compound, symmetry, case, theory, remark, result, experimental value
rhombohedral Y2O3, No. 167, "As-for-O substitution (AsO), substitution level 1/18", LDA, -, theoretical width of the largest electronic gap close to E_F 1.865 eV; theoretical HOMO-LUMO gap 0.184 eV, undoped Y2O3 (Ia-3): band gap 5.5 eV
triclinic Sn5Si7, No. 1, "neutral Si vacancy (VSi) (site 5 of 7), 24 atoms/cell", PBEsol, -, average outward displacement of the defect's nearest neighbors -0.298 Å; maximum host-atom displacement Δr_max 0.731 Å, -
SnGeSeTe, R3m, "(11-20) surface, 8.3 Å film", PBEsol, -, E_vac − E_VBM 4.67 eV, -
rhombohedral MgGeN2, No. 160, -, PBE, doubtful: the gap is so narrow that the bands may be inverted, m_h* (harmonic average over directions) 0.375 m_e, -
rhombohedral ScInO3, No. 148, "(0001) face, 4.8 Å thick film", r2SCAN, -, surface energy σ 1.43 J/m², -
monoclinic Ge3SiO8, No. 5, "In-for-Ge substitution (InGe) (site 2 of 2), substitution level 1/6", PBEsol+D3(BJ), doubtful: it includes the strain energy of another functional's geometry, substitution energy E_sub 3.66 eV, -
monoclinic Hf2Ta3C5, No. 12, "neutral Ta vacancy (VTa) (site 2 of 2), 30 atoms/cell", PBE, -, density of electronic states g(E) within roughly 0.4 eV on either side of the Fermi level 0.234 states/eV per atom, -
trigonal Ge3SSeTe, No. 156, "neutral Ge-on-S antisite (GeS), vs. pure elements, 24 atoms/cell", PBEsol, -, defect formation energy 1.34 eV, -
monoclinic HfTi2Co3Ge2Si, No. 6, -, PBEsol, -, density of electronic states g(E) within roughly 0.4 eV on either side of the Fermi level 0.722 states/eV per atom; mixing enthalpy with respect to P3 Ti3Co3Ge2Si and P3 Hf3Co3Ge2Si 1.118 meV/atom, -
trigonal PtCu5, No. 164, "(10-10) face, 6.8 Å thick film", PBEsol, -, mean distance to the closest neighbouring atom 2.474 Å; film thickness (nucleus to nucleus) 5.652 Å; smallest interatomic separation 2.436 Å, -
thortveitite-type Cd2As2O7, No. 12, "(110) face, 10.9 Å thick film", PBE, doubtful: it includes the strain energy of another functional's geometry, surface energy σ 0.44 J/m², -
rhombohedral NaLiTa2O6, No. 146, -, MACE-MPA-0 (machine-learned potential), -, G_Hill 70.67 GPa; VRH-averaged elastic modulus E 172.7 GPa; elastic constant C11 200.6 GPa; elastic constant C12 41.04 GPa; elastic constant C13 60.77 GPa; elastic constant C33 206.3 GPa, -
rhombohedral SbAs, No. 160, "(11-20) face, 18.3 Å thick film", PBEsol, -, electron work function 4.50 eV, -
monoclinic SnGeSi10, No. 6, -, GFN1-xTB (tight binding), -, volume 22.8 Å^3/atom, -
orthorhombic TiNbSi4, No. 38, "neutral Si vacancy (VSi) (site 2 of 4), vs. pure elements, 30 atoms/cell", PET-OMat-S (machine-learned potential), -, defect formation energy 0.30 eV, -
tetragonal Mg3PdCu8, No. 115, "neutral Cu vacancy (VCu) (12-fold site), 24 atoms/cell", PBE, -, density of electronic states g(E) within roughly 0.4 eV on either side of the Fermi level 0.337 states/eV per atom, -
monoclinic BiInSe3, No. 11, -, PBE+D3(BJ), -, volume 26.6 Å^3/atom, -
GaAl2AsSb2, P3m1, -, LAK, doubtful: it includes the strain energy of another functional's geometry, heat of formation -0.33 eV/atom, -
Sn2GeSb6Te12, -, nanosheet, PET-OMat-S (machine-learned potential), doubtful: the cell and its end members may not have kept one structure, mixing energy relative to isostructural GeSb2Te4 and SnSb2Te4 sheets 1.119 meV/atom, -
orthorhombic ZrScAgHg5, No. 38, -, MACE-MPA-0 (machine-learned potential), -, G_Hill 22.07 GPa; VRH-averaged elastic modulus E 59.93 GPa; highest zone-center phonon frequency of the computed cell 156.9 1/cm; mixing enthalpy with respect to P-6m2 ZrScHg6 and P-6m2 ZrScAg6 -13.84 meV/atom; ν (Hill average) 0.358; polycrystalline longitudinal sound velocity 2.883 km/s, -
monoclinic In8TeSSe6, No. 8, "neutral Se vacancy (VSe) (site 2 of 6), 32 atoms/cell", LDA, -, theoretical width of the largest electronic gap close to E_F 0.231 eV; theoretical HOMO-LUMO gap 0.231 eV, -
orthorhombic Bi2PCl2I, No. 31, "nanosheet, 1-layer slab", PBE+D3(BJ), -, mean distance to the closest neighbouring atom 2.743 Å; distance between the outermost atomic planes 8.606 Å; unit-cell edge length a 4.099 Å; length of lattice vector b 8.179 Å, -
α-Ta2C, P-3m1, "(10-10) surface, 10.7 Å film", PET-OMat-S (machine-learned potential), -, surface energy σ 3.23 J/m², -
cubic Mg3P2, No. 224, "(111) face, 13.9 Å thick film", PBE+D3, -, conduction band minimum below the vacuum level 2.59 eV, -
CuSO4, Cmcm, -, PBEsol, -, magnetic moment 0.17 μB per atom, -
PbS, -, "thin film exposing the (110) face, thickness ~8 Å, Sn replacing the outermost Pb atoms", HSE06, -, theoretical band-gap energy 1.70 eV, -
HfZr2CN2, I4mm, "(110) surface, 4.6 Å film", SevenNet-l3i5 (machine-learned potential), -, surface energy σ 1.28 J/m², -
K2BrCl, P4/mmm, -, r²SCAN+D4, -, mixing enthalpy with respect to Pm-3m KCl and Pm-3m KBr 10.33 meV/atom, -
HfSSe, -, "I-for-Se substitution (ISe) (site 1 of 3) in a sheet, substitution level 1/9", LDA, -, unit-cell edge length a 3.621 Å; length of lattice vector b 18.83 Å; distance between the outermost atomic planes 3.515 Å; mean distance between the dopant and its 3 nearest neighbours 2.953 Å; ΔA_atom/A_atom -0.155 %, -
GaP, -, "(110) film, about 10 Å thick, with As for the outermost P", HSE06@PBE, -, conduction band minimum below the vacuum level 4.00 eV, -
rhombohedral AgLiCl2, No. 166, -, PBEsol, -, unit-cell edge length a 3.720 Å; c lattice constant 18.47 Å; ρ_calc 4.179 g/cc; mean distance to the closest neighbouring atom 2.608 Å; smallest interatomic separation 2.571 Å, -
tetragonal Nb2HfO6, No. 136, "neutral Nb vacancy (VNb), 36 atoms/cell", PBEsol, -, theoretical width of the largest electronic gap close to E_F 1.897 eV; theoretical HOMO-LUMO gap 0.000 eV, -